Computed values

1. tetragonal LaVMn₂ (P4/nmm): r2SCAN calculated density 6.41 g/cc, decomposition energy (negative if stable) 160 meV per atom, cohesive energy per atom 3.73 eV/atom, density of states at the Fermi energy 0.92 per eV per atom
2. LiV4TlC42S8 (P1): r2SCAN modulus of elasticity in shear 65 GPa, Young's modulus E 156 GPa
3. rhombohedral CaRhF₆(0001) slab (R3̄): r2SCAN surface formation energy 0.47 J/m^2
4. orthorhombic SrZnO (Cmcm): r2SCAN enthalpy of formation -1.65 eV/atom
5. HfMoC2 (R3m): r²SCAN+DMFT at 600 K with a fixed double counting proportion of states on the magnetic ions at the poorer edge of the DMFT band gap, defined as 0 if the gap is absent or set by a broad band 0.00 %
6. MgSn18S41 (P1): r²SCAN+rVV10 bulk modulus B 20 GPa
7. monoclinic ZrAu₂AsP (Pm): r²SCAN+rVV10 mean atomic volume 19.4 Å^3/atom
8. monoclinic NbWS₄ (Pm): the RPA on a reaction (on r²SCAN's orbitals, with some energies from r²SCAN+rVV10) (remark: from its rivals) RPA average voltage vs. Li down to 0.05 V 1.58 V
9. ZrOs8B (P-31m): r2SCAN calculated density 19.26 g/cc, decomposition energy (negative if stable) 280 meV per atom, cohesive energy per atom 7.56 eV/atom, density of states at the Fermi energy 0.81 per eV per atom
10. cubic Ni₃B₇O₁₃Br boracite: r2SCAN magnetic moment 0.00 μB/atom
11. hexagonal VAl₃C₃ (P6₃/mmc): r2SCAN mean atomic volume 10.8 Å^3/atom
12. Lu3NiFe2O9 (Cc): r²SCAN+U modulus of elasticity in shear 69 GPa, Young's modulus E 182 GPa